Calculated properties

formula	symmetry	case	theory	remark	result
Al2BAs3	I-4m2, tetragonal	point defect As_B[0], calculated in a cell of 30 atoms	optPBE-vdW	-	calculated gap between filled and empty levels 0.104 eV
NiPdAu4Sn8	C2/m, monoclinic	-	r²SCAN	-	formation energy -0.14 eV/atom
strontium monofluorophosphate	P21/c, monoclinic	point defect O_i[0], 24 atoms per supercell, pure elements as reference	r²SCAN	-	formation energy 2.25 eV
Hf2InN	P63/mmc, hexagonal	point defect C_i[0], calculated in a cell of 32 atoms	r²SCAN	-	density of states within about 0.4 eV of the Fermi level 0.322 states/eV per atom
SrHN (0 1 0)	Pnma, orthorhombic	t_film = 3.9 Å	TASK	-	ionization potential 2.67 eV
Sr3Pd7In2	R-3m	Na substituting for Sr (20-fold site), 1 in 12	r²SCAN+SOC	-	density of states within about 0.4 eV of the Fermi level 0.406 states/eV per atom
MgCdS2	Pmmn	-	HSE06	-	lattice constant a 3.770 Å; lattice constant b 5.325 Å; lattice constant c 7.564 Å; density 4.392 g/cm³; mean distance to the nearest neighbour 2.623 Å; shortest distance between two atoms 2.597 Å
Hf2Sn3S4Se6	P3m1	-	r²SCAN	-	calculated widest gap near the Fermi level 0.746 eV; calculated gap between filled and empty levels 0.746 eV
Bi2Sb4S4Te5	Cm, monoclinic	two-dimensional crystal, 1-layer slab	HSE06+D3(BJ)	-	calculated smallest direct gap 1.108 eV; hole mass (harmonic mean over directions) 0.296 m_e
Mg2Cu4Si2S2SbTe5	P1, triclinic	distant dopant pair	r²SCAN	-	shortest distance between the two Sb atoms 5.941 Å
Ge2SiC	Pm	neutral Ge vacancy (site 2 of 6), 24-atom cell, from the pure elements	r²SCAN+D3(BJ)+SOC	doubtful: it includes the strain energy of another functional's geometry	formation energy 0.94 eV
Ta2WVS8	Pmm2, orthorhombic	-	HSE06+D3(BJ)	doubtful	spin polarisation near the Fermi level -13.13 %
Sc2TiO5 (0 0 1)	Cmcm, orthorhombic	t_film = 15.0 Å	vdW-DF3-opt1	-	ionization potential 7.40 eV
La4YSe5	I4/mmm, tetragonal	point defect Cl_Se (next to 6 La), 1 in every 25 substituted	HSE06	-	substitution energy 1.04 eV
ZrRu2Ge2	I4/mmm, tetragonal	-	HSE06	-	bulk modulus 189 GPa
anti-CdI2-type dititanium oxide	P-3m1, trigonal	point defect Ag_Ti, 1 in every 18 substituted	GFN1-xTB (tight binding)	-	density of states within about 0.4 eV of the Fermi level 2.551 states/eV per atom